the protolytic elimination of CH4 from Al(CH3)3 + HCOOH to form Al(HCOO)(CH3)2 in the gas phase was studied in PW6B95-D3(BJ)//ωB97X-D3(BJ) (remark: the same calculation in ωB97M-V missed its lab check on activation energies), where its activation enthalpy ΔH‡ at 298 K for the singlet pathway from isolated reactants equals -74.8 kJ/mol. Within CCSD(T)//PBE0-D3(BJ), the gas-phase reaction SiH3Me → SiHMe + H2 (remark: the same calculation in ωB97M-V missed its lab check) is found to have an enthalpy of activation at 298 K (one step) of 257.4 kJ/mol. the gas-phase reaction H2O + cyclo[NHSiH2NHSiH2] → NH2SiH2NHSiH2OH (second reactant: a molecular model of a silazane ring of two Si; surface modeled: silicon nitride) was studied in CCSD(T)//ωB97X-D3(BJ) (remark: not checked against measurements; a structure keeps a stray imaginary mode), where its activation enthalpy ΔH‡ at 298 K for the singlet pathway from isolated reactants equals 55.6 kJ/mol. Within PBE0-D3(BJ), the gas-phase reaction SiH3(iPr) → SiH4 + propene (remark: not checked against measurements) is found to have an enthalpy of activation at 298 K (one step) of 317.7 kJ/mol and a Δ‡S (one step, 298 K, 1 bar) of -6 J/(mol K). Within r²SCAN-D4//ωB97M-V, the gas-phase reaction SiClI3 → SiClI + I2 (remark: the same calculation in ωB97M-V missed its lab check on main-group barriers; the saddle lies below the separated products) is found to have an activation enthalpy at 298 K (one step) of 274.0 kJ/mol. Within ωB97M-V//ωB97X-D3(BJ), the bimolecular gas-phase abstraction step CH3 + ZnCl2 → CH3Cl + ZnCl (remark: this method missed its lab check on activation energies) is found to have a 298 K activation enthalpy for the doublet channel measured from the separated-reactant asymptote of 100.7 kJ/mol. Within r²SCAN+rVV10//PBE0-D3(BJ), the gas-phase reaction CH2CHOH → C2H2 + H2O (remark: the same calculation in ωB97M-V missed its lab check on main-group barriers) is found to have an activation enthalpy at 298 K (one step) of 323.6 kJ/mol. the abstraction Ga(C2H5)3(g) + H(g) → Ga(CH3CH)(C2H5)2(g) + H2(g) was studied in PW6B95-D3(BJ)//ωB97X-D3(BJ) (remark: the same calculation in ωB97M-V missed its lab check on activation energies), where its 298 K activation enthalpy for the doublet channel measured from the separated-reactant asymptote equals 10.2 kJ/mol. the gas-phase reaction GaI3 + NH3 → GaI2(NH2) + HI was studied in CCSD(T)//ωB97M-V (remark: not checked against measurements; the saddle lies below the separated products; the barrier from the reactants' complex may be much higher), where its one-step activation enthalpy at 298 K relative to the separated reactants equals 64.6 kJ/mol. Within r²SCAN-D4//ωB97M-V, the gas-phase reaction Zr(OiPr)4 → ZrH(OiPr)3 + Me2CO (remark: not checked against measurements; the saddle lies below the separated products) is found to have an enthalpy of activation at 298 K (one step) of 175.0 kJ/mol. the gas-phase reaction Rh(acac)(cod) → Rh(CH3)(cod) + CH3C(O)CHCO (acac: acetylacetonate, cod: 1,5-cyclooctadiene) was studied in ωB97M-V//PBE0-D3(BJ) (remark: this method missed its lab check on main-group barriers; the saddle lies below the separated products; a bond opens before this saddle, over an unknown barrier), where its activation enthalpy at 298 K (one step) equals 185.6 kJ/mol. MoOCl3 + SiH(CH3)3 → MoH(O)Cl2 + SiCl(CH3)3 (gas-phase ligand exchange) was studied in PBE0-D3(BJ)//ωB97X-D3(BJ) (remark: not checked against measurements), where its 298 K activation enthalpy for the doublet channel measured from the separated-reactant asymptote equals 9.9 kJ/mol.